Li2Cu8Sn3 (#164) | r2SCAN+rVV10 | calculated band-gap energy: 0.00 eV
Ba2Si3O8 (#4), N_O defect | the study of a defect (r2SCAN, against HSE06's band edges) | ΔHf of the defect at EF = E_VBM + Eg/2 in its most favorable growth limit: 1.64 eV
Lu2ZrWRu4 (R-3m), (11-20) surface | r2SCAN | surface energy σ: 2.10 J/m2
Al3SbP2 (#115) | HSE06 | calculated band-gap energy: 1.28 eV
Mg3Ni3Al2 (#123) | r2SCAN | net magnetization: 0.00 Bohr magnetons per atom
Y2Mo3O12 (#15), ion: Cu, by: interstitial, directions: 1 | a search for hops corrected in HSE06 (with a learned potential, which alone relaxed some or all structures) | HSE06 diffusion barrier for interstitial copper along the most favourable path: 2.69 eV
Cs20Ag8BiAu2Ta9Te40 (#22) | r2SCAN+rVV10 | mass density: 5.62 g cm⁻³ | energy above the lowest-energy combination of other phases: 20 meV/atom | cohesive energy: 3.59 eV/atom
AcThO2N (#164) | r2SCAN+rVV10 | formation enthalpy: -3.11 eV/atom